With ωB97M-V//r²SCAN+rVV10, we obtain for the reaction O-AlMe2* + NH3 → O-AlMe(NH2)* + CH4 (co-reactant's ligand exchange; following O-H* + AlMe3 → O-AlMe2* + CH4; the grafted Al is bonded to one O and one OH of the surface) on α-cristobalite SiO$_{2}$(101) surface with a single-silanol density of 4.9 nm⁻² (1.63 nm² supercell) (remark: r2SCAN+rVV10 missed its lab check on barriers) a ΔE‡ (from the adsorbed state) of 1.04 eV, an E$_{TS}$ − E(separated reactants) of 0.08 eV and a ΔE‡_rev (adsorbed products) of 0.64 eV.